Simulation summary

compound & space group & case & method & γ$_{surf}$ [J/m^2] \\
\hline
Y8AgIn7O24 & P-1 & (011) surface & r²SCAN & 1.21 \\
CaPd$_5$(10-13) surface & P6/mmm & - & r²SCAN & 1.49 \\